Computed values

According to r2SCAN meta-GGA, ThRh (space group Cmcm) has a volume of 23 Å³/atom. At the r2SCAN meta-GGA level, PrPt (space group Cmcm) shows a volume of 25 Å³/atom.